Simulation summary

| Formula | Functional | Remark | Adatom energy at the step bottom relative to the terrace [eV] |
|---|---|---|---|
| lone Cu adatom at a square-microfaceted A step on Rh(111) | RPBE | - | -0.681 |
| lone Rh adatom at a square-microfaceted A step on Cu(111) | RPBE | the adatom is metastable, as it's lower once it enters or rearranges the surface | -0.945 |
| a single Ir adatom at a B step (with a triangular microfacet), with Ag in every second site of its edge, of Ir(111) | GGA-PBEsol | the adatom is metastable, as it's lower once it enters or rearranges the surface; the added element's arrangement is assumed | -1.041 |
| Ru monomer at a B step, the kind with triangular microfacets, on Ru(0001) | r2SCAN+rVV10 | the program warned about an electronic state; functionals disagree on its spin; the slab's magnetism may be an artefact | -0.683 |